Simulation summary

We ran LAK on Hf1 O4 V1 (P2_1/c) and found that its net spin moment is 0.17 Bohr magnetons per atom.
When Pt1 Si2 Ti1 (Pmmm) is calculated with GGA-PBEsol, the V/N is 13.9 Å3/atom.